Crystal	Case	Theory	Remark	Result
4H-SiC	(Al_Si + H_i) complex, 4H polytype, charge -1, spin 1/2, on the quasi-cubic site of Si, about Cs symmetry, nucleus: H with 3 Si at 1.94 to 2.02 Å and 3 C at 2.06 to 2.12 Å, part of the defect and with the most spin	HSE06	this charge is never the stable one	isotropic component of the ¹H hyperfine tensor 1034 MHz; ¹H anisotropic hyperfine constant b (A∥ = a + 2b) 0.87 MHz; ∫(ρ↑ − ρ↓) dV over the atom's Voronoi cell 0.481 electrons; PAW-sphere s spin population of the atom 0.270 electrons; p-orbital spin population in the atom's PAW sphere 0.002 electrons
dimerized Ge(100)-(2×1) with one terminal Ge-H bond per dimer atom	etch step (*Ge)GeH3 + H(g) → *Ge• + GeH4(g) (H• breaking the last Ge-Ge back bond; once the site has reacted with 2 H2), 1.28 nm² slab model	rev-vdW-DF2//r2SCAN+rVV10	not checked against measurements; may include the relief of strain in an etched pit	energy of the separated products relative to the separated reactants -1.58 eV; energy of the adsorbed products relative to the separated reactants -1.85 eV; E_des of the gaseous product 0.27 eV
Ca + Se system (two neutral atoms in free space)	lowest-energy electronic solution found, vs. two non-interacting atoms	scalar-relativistic CCSD(T)	not checked against measurements; less sure, as one determinant describes the pair poorly	V(r = 1.3 Å) 35.90 eV
organosilica glass (SiCOH) with Si:CH3 = 3:2 (model composition Si27C18O45H54)	reaction Si-O + H2S → Si-SH + H-O of one molecule with one Si-O bond, cleavage of one 1.64 Å bond chosen for a low-lying product, between an attacked Si bonded to 3 O and 1 C and a leaving O bridging 2 Si at an angle of 134°	r2SCAN+rVV10	barely checked against measurements; the glass is a bond-switching model; probably about 0.2 eV too low, to judge by coupled cluster on molecules; includes a lasting rearrangement of the glass	barrier height ΔE‡ relative to the infinitely separated molecule and glass 1.87 eV
gaseous As(tBu)	name: (tert-butyl)arsenic	ωB97M-V//ωB97X-D3(BJ)	-	cation relaxation energy (E_rearranged − E_neutral geometry) -0.59 eV; ΔE for anion relaxation from the neutral equilibrium structure -0.05 eV
tetragonal MoSi2	Ag_Mo	RPBE	not checked against measurements	trace of the relaxation volume tensor 6.7 Å³; slope of the defect formation energy versus biaxial strain in the (001) plane (tensile positive) -168 meV/%; dE_f/dε (uniaxial stress ∥ [100], tensile ε > 0) -64 meV/%
pre-reaction complex of the gas-phase reaction HfCl4 + SiH3OH → Hf(OSiH3)Cl3 + HCl	singlet; second reactant: a molecular model of a lone silanol, in its smallest model; surface modeled: silica	ωB97X-D3(BJ)	-	H–Cl separation for the bond created by the reaction 2.61 Å; Mayer bond order for the hydrogen–chlorine bond established in the course of the reaction 0.03
Mn + Lu system (two neutral atoms in free space)	lowest-energy electronic solution found, vs. two non-interacting atoms	scalar-relativistic r2SCAN	not checked against measurements	V(r = 1.3 Å) 24.58 eV; V(r = 1.4 Å) 14.57 eV; V(r = 1.5 Å) 8.340 eV; V(r = 1.6 Å) 4.676 eV; V(r = 1.8 Å) 1.353 eV; V(r = 2 Å) -0.083 eV
Ga-O bond-breaking step in the aqueous HF etching of In, Ga, Zn or Sn oxide (e.g. IGZO or ITO, modeled by the Ga(OH)2(H2O)-OIn(OH)2(H2O) cluster)	3 additional explicit H₂O, etchant at 1 mol L⁻¹, path starting with binding of the new group at the metal center	r2SCAN-D4/SMD//B3LYP-D4	this method missed its lab check; includes the metal's uptake of water; the metal may hold too few waters; forms with a further bridge, which can be much lower, were left out	ΔG of the reactant complex vs. separated reactants (25 °C) -77.6 kJ/mol; G_rel of the 1st TS (forming Ga–F bond, 25 °C, zero at separated reactants) -50.0 kJ/mol; G_rel of the intermediate after coordination of a new non-water ligand to the metal and before bond cleavage (25 °C, reference: separated reactants) -76.4 kJ/mol; ΔG‡(TS2) with respect to the separated reactants for Ga–O bond scission at 25 °C -47.7 kJ/mol; Gibbs free energy of the product complex relative to the separated reactants at 25 °C -58.2 kJ/mol
gas-phase reaction CH3CH(CH3)CHC(CH3)CH3 → CH3C(CH3)CHC(CH3)CH3 + H	-	a collision-limit estimate on CCSD(T)//PBE0-D3(BJ) with Lindemann falloff	not checked against measurements	log₁₀ kub (s⁻¹), upper bound at T = 300 °C and p(N2) = 100 Pa -15.6
the gas-phase ligand exchange AlH(CH3)2 + Al(C2H5)3 → Al(C2H5)(CH3)2 + AlH(C2H5)2	-	CCSD(T)//ωB97X-D3(BJ)	not checked against measurements	ΔH_rxn at 298 K 0.5 kJ/mol
amorphous Si3N4 with surface densities of 4.3 NH2 and 4.3 NH per nm²	reaction MeSO3H → CH3SO3* + H* (MeSO3H = methanesulfonic acid), 1.16 nm² supercell, gas pressure 10 Pa	transition-state theory on HSE06-D3(BJ)//r2SCAN+rVV10	r2SCAN+rVV10 missed its lab check on sticking probabilities; its edge-sharing tetrahedra may be unusually reactive; no saddle was found; one patch of a glass that a learned potential made; the slab has a lower form	log10 of the forward turnover frequency in s⁻¹ at 250 °C, neglecting the reverse reaction 4.4
O-site N dopant in amorphous InGaZnO (In/Ga/Zn = 4/1/1)	O site with d(O–Ga) = 2.00 Å, d(O–Zn) = 2.07 Å and d(O–In) = 2.27, 2.30 Å in the defect-free cell, εF at CBM, μ = ½E(N2) and ½E(O2)	r2SCAN	a learned potential made the glass; not checked against measurements, and a related check on crystals missed; one site in one model	energy required to form the defect in charge state +1 4.82 eV; energy required to form the defect in charge state -1 4.70 eV
gas-phase dissociative electron attachment e⁻ + TeHEt → TeH + C2H5⁻	-	PBE0-D3(BJ)//ωB97X-D3(BJ)	not checked against measurements	0 K thermochemical limit for the reaction 2.49 eV
adsorption structure of CO2 on dehydrated a-SiO2 bearing 1.4 free OH nm⁻² and strained, surface-exposed silicon atoms	coverage 0.69 per nm², reacted: 1 of its O on 1 Si, its C on 1 O, inserted into a surface bond, and in the surface 1 Si-O bond opened and 1 Si-O bond formed	RPBE-D3//r2SCAN+rVV10	the same calculation in r2SCAN+rVV10 missed its lab check; one small patch, and a learned potential made the glass; the surface is metastable, as it has a lower form; other products may be lower	adsorption energy of the reacted state relative to the gas-phase molecule (negative if exothermic) -0.37 eV
bare Ru(0001)	MoO2Cl2 adsorbed on a full inhibitor layer of aniline (bound by aniline → C6H6N* + ½ H2; 1.9 per nm²), 1.57 nm² cell	r2SCAN+rVV10	not checked against measurements	adsorption energy for molecular (undissociated) adsorption, negative if favorable -3.25 eV
manganese at the Σ13 (320)[001] symmetric tilt boundary of face-centered cubic Cu	0.69 nm² per solute atom	r2SCAN	this method missed its lab check	segregation energy at the preferred site with respect to the substitutional position in bulk Cu (negative = exothermic) -0.43 eV
isolated slab with 7 metal-atom layers built from bulk P21/c ZrO2 in the (110) orientation	nothing adsorbed on either face	r2SCAN+rVV10	not checked against measurements	σ_surf along the 5.29 Å cell vector (tension-positive convention) -0.61 N/m; τ⊥ (surface stress normal to the 5.29 Å cell edge, tension positive) 4.17 N/m; magnitude of the surface shear stress along the 5.29 Å cell edge 0.07 N/m
BF2 adsorbed on Ir(211)	-	r2SCAN+rVV10//rev-vdW-DF2	the same calculation in rev-vdW-DF2 missed its lab check	formation energy relative to HF(g), BH3(g) and H2(g) -4.20 eV
GaAs	C_As, charge -1, Td symmetry, local vibrational mode: the only one, 3-fold degenerate	r2SCAN	-	vibrational frequency in the harmonic approximation 561 1/cm; harmonic frequency calculated in the 64-atom host supercell with one k-point 564 1/cm; harmonic wavenumber ν̃ with the defect's carbon-12 atom replaced by carbon-13 540 1/cm
rutile TiO2	(100) film at +2% biaxial strain, space group Pnn2, the ideal rutile cell's axes	LDA	not checked against measurements	lattice constant a 4.437 Å; lattice constant b 4.643 Å; c-axis length 2.977 Å; volume per formula unit 30.66 Å³
Si(111) with a monolayer of H (one on each outermost Si atom)	etch step (*Si)Si(OH)3 + H2O(g) + H2O(g) → *SiH + H2O(g) + Si(OH)4(g) (H2O breaking the last Si-Si back bond, with a second H2O as the proton's relay; once the site has reacted with 2 H2O), 1.15 nm² slab model	r2SCAN+rVV10	this method missed its lab check on barriers	activation barrier (from an intermediate) 1.32 eV; saddle-point energy relative to the separated-reactant asymptote 0.12 eV
electron-induced dipolar dissociation of gaseous SO2F into F⁻ and SO2⁺	-	ωB97M-V//ωB97X-D3(BJ)	not checked against measurements	0 K thermochemical limit for the reaction 10.81 eV
α-Ga2O3	P_Ga, charge-neutral	HSE06	-	radial distance R of the 3 nearest O atoms from P 1.68 Å; stretching force constant between phosphorus and each of its 3 nearest oxygen atoms 11.0 eV/Å²; interatomic distance r between P and its 4th–6th closest O atoms 2.55 Å; k_stretch(P–O) for the 4th–6th nearest O 1.0 eV/Å²